{"formula": "Ge2MoO6", "sg": "C2/c, #15", "xc": "r²SCAN+U", "volume [Å³ per atom]": 13}
{"formula": "LiNiAl2O4", "sg": "C2/m", "xc": "r²SCAN+U", "volume [Å³ per atom]": 9}
{"formula": "Ba3V4Ag3", "sg": "C2/m, #12", "xc": "r2SCAN", "formation energy [eV per atom]": -0.1}
{"formula": "PrH3", "sg": "Fm-3m", "xc": "r2SCAN", "volume [Å³ per atom]": 10}
{"formula": "Sr2Pb", "sg": "Pnma", "xc": "the RPA on formation and cohesion (on r²SCAN's orbitals)", "formation energy by the RPA [eV per atom]": -0.64, "cohesive energy by the RPA [eV per atom]": 2.66}
{"formula": "FeInHf2O6", "sg": "P-1, #2", "xc": "r²SCAN+U", "formation energy [eV per atom]": -2.8}
{"formula": "NbMn2", "sg": "I4/mmm, #139", "xc": "r²SCAN+rVV10", "density [g/cm³]": 7.32, "energy above competing phases [meV/atom]": 59, "cohesive energy [eV/atom]": 4.58, "states at Fermi level [per eV per atom]": 0.48}
{"formula": "Mn2SiN", "sg": "P63/mmc", "xc": "r2SCAN", "bulk modulus [GPa]": 108}
{"formula": "Li3Nb3Mo4B20", "sg": "Immm, #71", "xc": "r2SCAN", "shear modulus [GPa]": 233, "Young's modulus [GPa]": 541}
{"formula": "Ba3PbPo3Te", "sg": "Pm-3m, #221", "xc": "HSE06", "remark": "without spin-orbit coupling", "theoretical band gap [eV]": 1.5}
{"formula": "CrV3O7", "sg": "P-1, #2", "xc": "r²SCAN+U", "bulk modulus [GPa]": 209}
{"formula": "Ag2TiSnO6", "sg": "Pmmn, #59", "xc": "r²SCAN+rVV10", "theoretical band gap [eV]": 0.3}